First-principles data

We ran r²SCAN on wurtzite-structure AlN with 6.25% anion-site occupancy by oxygen and 2.08% charge-compensating metal-site vacancies (no external stress, supercell composition Al47N45O3) and found that its low-frequency dielectric constant for E ⊥ c, clamped cell is 7.57 and its static dielectric tensor component ε_33 at fixed strain is 9.23. When wurtzite AlN co-doped with Mg (4.17% of cation sites) and Si (4.17% of cation sites) (no applied stress, one SQS realization with cell contents Al44Mg2Si2N48) is calculated with r2SCAN+rVV10, the low-frequency dielectric constant for E ⊥ c, clamped cell is 7.81 and the static dielectric tensor component ε_33 at fixed strain is 9.19. We ran r²SCAN on wurtzite-type ZnO with calcium substituted on 8.33% of the cation sites ((0001) epitaxial film, -1% biaxial strain, alloy modeled by one Zn44Ca4O48 SQS) (remark: not checked against measurements) and found that its low-frequency dielectric constant for E ⊥ c, clamped cell is 8.48 and its static dielectric tensor component ε_33 at fixed strain is 9.47. We ran LDA on wurtzite-type AlN with indium substituted on 8.33% of the cation sites ((0001) epitaxial film, -2% biaxial strain, alloy modeled by one Al44In4N48 SQS) (remark: not checked against measurements) and found that its low-frequency dielectric constant for E ⊥ c, clamped cell is 8.08 and its static dielectric tensor component ε_33 at fixed strain is 9.45. When wurtzite GaN co-doped with Ca (4.17% of cation sites) and Ta (2.08% of cation sites) (no applied stress, one SQS realization with cell contents Ga45Ca2TaN48) is calculated with r2SCAN+rVV10 (remark: not checked against measurements), the low-frequency dielectric constant for E ⊥ c, clamped cell is 9.93 and the static dielectric tensor component ε_33 at fixed strain is 11.09. When wurtzite-type GaN with dysprosium substituted on 33.3% of the cation sites (no applied stress, one SQS realization with cell contents Ga32Dy16N48) is calculated with LDA (remark: not checked against measurements), the low-frequency dielectric constant for E ⊥ c, clamped cell is 11.68 and the static dielectric tensor component ε_33 at fixed strain is 14.72. We ran LDA on wurtzite AlN co-doped with Zn (8.33% of cation sites) and Zr (8.33% of cation sites) ((0001) epitaxial film, -3% biaxial strain, alloy modeled by one Al40Zn4Zr4N48 SQS) (remark: not checked against measurements) and found that its low-frequency dielectric constant for E ⊥ c, clamped cell is 8.94 and its static dielectric tensor component ε_33 at fixed strain is 11.33. We ran r2SCAN+rVV10 on wurtzite-structure Ga0.75Sc0.25N with 12.5% anion-site occupancy by oxygen and 4.17% charge-compensating metal-site vacancies (no applied stress, one SQS realization with cell contents Ga34Sc12N42O6) (remark: not checked against measurements) and found that its low-frequency dielectric constant for E ⊥ c, clamped cell is 9.92 and its static dielectric tensor component ε_33 at fixed strain is 12.29. We ran HSE06 on wurtzite AlN co-doped with Mg (12.5% of cation sites) and Ti (12.5% of cation sites) (no applied stress, one SQS realization with cell contents Al36Mg6Ti6N48) and found that its low-frequency dielectric constant for E ⊥ c, clamped cell is 8.88 and its static dielectric tensor component ε_33 at fixed strain is 11.30. We ran PBEsol on wurtzite GaN with Zn on 8.33% of the cation sites and Nb on 4.17% of the cation sites (stress-free, one quasi-random Ga42Zn4Nb2N48 cell) (remark: not checked against measurements) and found that its low-frequency dielectric constant for E ⊥ c, clamped cell is 10.89 and its static dielectric tensor component ε_33 at fixed strain is 12.19. When wurtzite AlN co-doped with Ca (16.7% of cation sites) and Hf (16.7% of cation sites) ((0001) epitaxial film, 0% biaxial strain, alloy modeled by one Al32Ca8Hf8N48 SQS) is calculated with PBEsol (remark: not checked against measurements), the low-frequency dielectric constant for E ⊥ c, clamped cell is 10.27 and the static dielectric tensor component ε_33 at fixed strain is 13.26. When wurtzite-type GaN with yttrium substituted on 33.3% of the cation sites ((0001) epitaxial film, 0% biaxial strain, alloy modeled by one Ga32Y16N48 SQS) is calculated with r2SCAN+rVV10 (remark: not checked against measurements), the low-frequency dielectric constant for E ⊥ c, clamped cell is 11.60 and the static dielectric tensor component ε_33 at fixed strain is 15.05. When wurtzite-type GaN with dysprosium substituted on 4.17% of the cation sites (no applied stress, one SQS realization with cell contents Ga46Dy2N48) is calculated with HSE06 (remark: not checked against measurements), the low-frequency dielectric constant for E ⊥ c, clamped cell is 9.53 and the static dielectric tensor component ε_33 at fixed strain is 10.66. We ran HSE06 on wurtzite-type ZnO with manganese substituted on 8.33% of the cation sites (no applied stress, one SQS realization with cell contents Zn44Mn4O48) (remark: not checked against measurements) and found that its low-frequency dielectric constant for E ⊥ c, clamped cell is 8.17 and its static dielectric tensor component ε_33 at fixed strain is 9.12. When wurtzite-type ZnO with magnesium substituted on 50% of the cation sites ((0001) epitaxial film, +3% biaxial strain, alloy modeled by one Zn24Mg24O48 SQS) is calculated with r2SCAN+rVV10 (remark: not checked against measurements), the low-frequency dielectric constant for E ⊥ c, clamped cell is 6.94 and the static dielectric tensor component ε_33 at fixed strain is 9.61. We ran LDA on wurtzite Al0.67Sc0.33N co-doped with Zn (2.08% of cation sites) and Ti (2.08% of cation sites) (no applied stress, one SQS realization with cell contents Al30Sc16TiZnN48) and found that its low-frequency dielectric constant for E ⊥ c, clamped cell is 10.04 and its static dielectric tensor component ε_33 at fixed strain is 14.70. When wurtzite-type Al0.67Sc0.33N with boron substituted on 16.7% of the cation sites ((0001) epitaxial film, 0% biaxial strain, alloy modeled by one Al24Sc16B8N48 SQS) is calculated with r2SCAN+rVV10 (remark: not checked against measurements), the low-frequency dielectric constant for E ⊥ c, clamped cell is 11.19 and the static dielectric tensor component ε_33 at fixed strain is 16.51. When Y-doped wurtzite Zn0.67Mg0.33O with Y on 8.33% of cation sites and charge-compensating vacancies on 4.17% of cation sites (no applied stress, one SQS realization with cell contents Zn26Mg16Y4O48) is calculated with r2SCAN+rVV10 (remark: not checked against measurements), the low-frequency dielectric constant for E ⊥ c, clamped cell is 8.40 and the static dielectric tensor component ε_33 at fixed strain is 10.38. When wurtzite-type GaN with lanthanum substituted on 33.3% of the cation sites ((0001) epitaxial film, 0% biaxial strain, alloy modeled by one Ga32La16N48 SQS) is calculated with LDA (remark: not checked against measurements), the low-frequency dielectric constant for E ⊥ c, clamped cell is 18.70 and the static dielectric tensor component ε_33 at fixed strain is 20.69. We ran r²SCAN on wurtzite-type Al0.67Sc0.33N with yttrium substituted on 8.33% of the cation sites ((0001) epitaxial film, +3% biaxial strain, alloy modeled by one Al28Sc16Y4N48 SQS) (remark: not checked against measurements) and found that its low-frequency dielectric constant for E ⊥ c, clamped cell is 10.63 and its static dielectric tensor component ε_33 at fixed strain is 17.42. We ran LDA on wurtzite AlN:Ca (6.25% of cation sites) with compensating N vacancies (2.08% of N sites) (no applied stress, one SQS realization with cell contents Al45Ca3N47) and found that its low-frequency dielectric constant for E ⊥ c, clamped cell is 8.72 and its static dielectric tensor component ε_33 at fixed strain is 11.44. We ran r²SCAN on wurtzite ZnO with Be on 25% of the cation sites ((0001) film at -3% biaxial strain, one quasi-random Zn36Be12O48 cell) (remark: not checked against measurements) and found that its low-frequency dielectric constant for E ⊥ c, clamped cell is 7.98 and its static dielectric tensor component ε_33 at fixed strain is 9.58. When wurtzite AlN co-doped with Sr (25% of cation sites) and Hf (25% of cation sites) (no applied stress, one SQS realization with cell contents Al24Sr12Hf12N48) is calculated with r²SCAN, the low-frequency dielectric constant for E ⊥ c, clamped cell is 12.01 and the static dielectric tensor component ε_33 at fixed strain is 14.92. We ran r2SCAN+rVV10 on wurtzite AlN co-doped with Mg (25% of cation sites) and Ti (25% of cation sites) (no applied stress, one SQS realization with cell contents Al24Mg12Ti12N48) and found that its low-frequency dielectric constant for E ⊥ c, clamped cell is 9.82 and its static dielectric tensor component ε_33 at fixed strain is 12.39.